DFT results

crystal & symmetry & system & theory & result & expt. \\
\hline
Sn3GeO8 & Immm & - & PBEsol & length of lattice vector a 6.256 Å; cell length b 6.616 Å; lattice parameter c 6.638 Å & - \\
PdPTe & Cm & - & LDA & length of lattice vector a 6.905 Å; cell length b 3.630 Å; lattice parameter c 4.605 Å; density 7.640 g/cm³; mean nearest-neighbour distance 2.461 Å; angle β between the conventional lattice vectors a and c 93.65 degrees & - \\
HgMg3S2Se2 & P3m1 & - & r2SCAN & length of lattice vector a 4.155 Å; lattice parameter c 13.50 Å; density 4.077 g/cm³; mean nearest-neighbour distance 2.500 Å; shortest interatomic distance d_min 2.448 Å & - \\
Na2Mg2SbAs & Pmma & Ge-on-Sb substitution (Ge_Sb), 1 in 4 & PBEsol & length of lattice vector a 6.300 Å; cell length b 6.271 Å; lattice parameter c 7.419 Å; ⟨d⟩ from the doped site to its 9 NNs 3.003 Å; volumetric strain based on volume per atom -1.807 % & - \\
SiGe & P3m1 & - & PBE & length of lattice vector a 3.973 Å; lattice parameter c 9.693 Å & - \\
hexagonal close-packed Ru & - & - & PBE & length of lattice vector a 2.722 Å; lattice parameter c 4.288 Å & a = 2.7, c = 4.27 Å (hcp, 293 K) \\
TaWSe4 & - & isolated sheet & PBE & length of lattice vector a 3.403 Å; cell length b 5.903 Å; vertical distance between the top and bottom atoms 3.385 Å & - \\
In2GaAlO6 & P-6m2 & F substituting for O (next to 3 Al), 5.56% F & r2SCAN & length of lattice vector a 3.338 Å; lattice parameter c 11.92 Å; ⟨d⟩ from the doped site to its 3 NNs 2.080 Å; volumetric strain based on volume per atom 2.417 % & - \\
Sn2SSe & R-3m & - & PBEsol & length of lattice vector a 4.135 Å; lattice parameter c 20.19 Å; density 5.807 g/cm³; mean nearest-neighbour distance 2.900 Å; shortest interatomic distance d_min 2.879 Å & - \\
RuCuAl & F-43m & Zn-on-Al substitution (Zn_Al), 1 in 8 & PBE & length of lattice vector a 5.679 Å; ⟨d⟩ from the doped site to its 4 NNs 2.452 Å; volumetric strain based on volume per atom 0.025 % & - \\
Zr3Ti2Si3 & P63/mcm & W-on-Ti substitution (W_Ti), 1 in 8 & r2SCAN & length of lattice vector a 7.782 Å; lattice parameter c 5.314 Å; ⟨d⟩ from the doped site to its 8 NNs 2.691 Å; volumetric strain based on volume per atom -0.547 % & - \\
MgHg3Zn2O6 & P3m1 & - & rVV10 & length of lattice vector a 3.402 Å; lattice parameter c 17.95 Å & - \\